{"compound": "tetragonal LuSb2O4Cl", "space_group": "P4/mmm", "system": "+2.4% biaxial strain parallel to (100), zero out-of-plane strain", "method": "r2SCAN+D3(BJ)", "static dielectric constant κ": 52.3}
{"compound": "tetragonal In2SrF4", "space_group": "I4/mmm", "method": "DFT (LDA)", "static dielectric constant κ": 21.7}
{"compound": "InAsO4", "space_group": "I41/a", "method": "DFT (LDA)", "static dielectric constant κ": 16.0}
{"compound": "Li2H4O2BrI", "space_group": "Pmm2", "system": "+0.5% uniaxial strain along [001]", "method": "DFT-PBEsol", "remark": "doubtful: two programs disagree under PBEsol", "static dielectric constant κ": 11.4}
{"compound": "LiScPb2O6", "space_group": "R3", "method": "DFT-r2SCAN", "static dielectric constant κ": 17.8}
{"compound": "rhombohedral InAlO3", "space_group": "R-3", "method": "DFT-PBEsol", "static dielectric constant κ": 12.4}
{"compound": "orthorhombic InGa2P3", "space_group": "Cmc21", "system": "-2.4% (100) biaxial strain", "method": "DFT-r2SCAN", "static dielectric constant κ": 11.4}
{"compound": "tetragonal GaAsS4", "space_group": "I-4", "method": "r2SCAN+D4", "static dielectric constant κ": 8.5}